Simulation summary

silicon, point defect Sc_i, charge +1, spin 1, about C3v symmetry, nucleus: Si with 4 Si at 2.32 to 2.35 Å, 4.83 Å from the atom with the most spin, mean of 3 alike
functional: DD-PBE0 on HSE06 geometries
remark: the ground state is unsure; the isotropic part lacks core polarization
²⁹Si isotropic hyperfine coupling constant: -8.86 MHz
anisotropic ²⁹Si hyperfine constant b (A∥ = a + 2b): 0.13 MHz

α-quartz SiO2 in P3221, Hf on Si's site next to a vacancy of O, charge -1, spin 1/2, about C1 symmetry, nucleus: Si with 3 O at 1.68 Å and 1 Hf at 2.62 Å, 2.62 Å from the atom with the most spin
functional: PBEsol on HSE06 geometries
remark: a lower, rearranged state exists; the isotropic part lacks core polarization
²⁹Si isotropic hyperfine coupling constant: 47.9 MHz
anisotropic ²⁹Si hyperfine constant b (A∥ = a + 2b): -9.88 MHz

4H-silicon carbide in No. 186, B_C–B_C complex, 4H polytype, charge -1, spin 1/2, on the quasi-cubic site of C and the quasi-cubic site of C, about Cs symmetry, nucleus: Si with 3 C at 1.89 to 1.91 Å and 1 B at 1.92 Å, 1.92 Å from the atom with the most spin, mean of 2 alike
functional: HSE06
remark: the isotropic part lacks core polarization
²⁹Si isotropic hyperfine coupling constant: 14.8 MHz
anisotropic ²⁹Si hyperfine constant b (A∥ = a + 2b): 0.39 MHz

beta-silicon nitride in No. 176, Vac_Si–C_Si complex, charge 0, spin 1, about C1 symmetry, nucleus: Si with 4 N at 1.70 to 1.84 Å, 3.02 Å from the atom with the most spin
functional: r2SCAN on HSE06 geometries
remark: the ground state is unsure; the isotropic part lacks core polarization
²⁹Si isotropic hyperfine coupling constant: 6.82 MHz
anisotropic ²⁹Si hyperfine constant b (A∥ = a + 2b): -0.63 MHz